Bi2OTe2 [R-3m, no. 166] by r²SCAN with spin-orbit coupling → inversion energy by r2SCAN (negative if inverted) 0.08 eV
HfO(C4O4) [P4/m] by r²SCAN+rVV10 (remark: without LO-TO splitting) → highest zone-center phonon frequency 1878 cm⁻¹
NaLaO2 (sodium lanthanum oxide) [R-3m, no. 166] by DFT (r2SCAN) → formation energy -2.84 eV per atom
PdH [P63/mmc] by r²SCAN+rVV10 → density 10.49 g/cm³, energy above competing phases 58 meV/atom, cohesive energy 3.45 eV/atom, states at Fermi level 0.25 per eV per atom [expt.: PdH (Fm-3m): cohesive energy 3.29 eV per atom]
Ba2SrSc2O6 [I4/mmm, no. 139] by DFT (r2SCAN) (remark: without LO-TO splitting) → highest zone-center phonon frequency 619 cm⁻¹
Os2Be7Si2B [R3m, no. 160] by DFT (r2SCAN) → phonon-limited resistivity at 300 K along the best direction in r2SCAN 65.80 μΩ cm, ratio of the highest to the lowest resistivity by direction in r2SCAN 1.28, phonon-limited resistivity at 77 K by Ziman's formula in r2SCAN 7.85 μΩ cm, rise of the phonon-limited resistivity with temperature at 300 K 0.436 % per K, Drude lifetime of the electrons at 300 K in r2SCAN 8.9 fs, plasma energy in r2SCAN 2.78 eV
Li8Pb5 [I4/mmm, no. 139] by DFT (PBEsol) → volume 20.2 Å³ per atom
RbCaBi [Pnma, no. 62] by DFT (r2SCAN) → net magnetic moment 0.00 μB per atom
NbRhP [Pnma, no. 62] by DFT (r2SCAN) → volume 14.2 Å³ per atom
SnP2Se6 [R3] by r²SCAN+rVV10 → volume 26.0 Å³ per atom
Mn3SeS2 [I4/mmm, no. 139] by HSE06+D3 → calculated least direct gap 2.76 eV, density 4.85 g/cm³
KYHgTe3 [Cmcm, no. 63], gap: own, wavelength: 2000, thickness: 500 by r²SCAN+rVV10 with independent particles and r²SCAN+rVV10's gap, where absorption reaches 1 per μm → photon energy at which absorption reaches 1 per μm 1.50 eV